* V₂GaC MAX phase(101̄0), 10.0 Å film: hybrid DFT (HSE06) (remark: doubtful: it includes the strain energy of another functional's geometry) surface energy 3.19 J/m²
* CsK₂ScP₂O₈ [P3̄m1]: DD-r²SCANH calculated largest spacing between adjacent energy levels near the Fermi level 8.382 eV, calculated highest occupied to lowest unoccupied eigenvalue gap 8.382 eV